Calculated properties

## SrNb4O6 [P4/mmm, #123]
r2SCAN results
rms Fermi velocity: 4.73 10⁵ m/s

## CaAgSn [Pnma]
r2SCAN results
rms Fermi velocity: 5.51 10⁵ m/s

## TaBe3 [R-3m, #166]
r2SCAN results
rms Fermi velocity: 4.62 10⁵ m/s
plasma frequency along the a axis: 3.74 eV
plasma frequency ωp along b: 3.74 eV
intraband plasma frequency for c-axis polarisation: 3.21 eV

## L10 TiGa
r2SCAN results
rms Fermi velocity: 4.97 10⁵ m/s
plasma frequency along the a axis: 5.31 eV
plasma frequency ωp along b: 5.31 eV
intraband plasma frequency for c-axis polarisation: 4.44 eV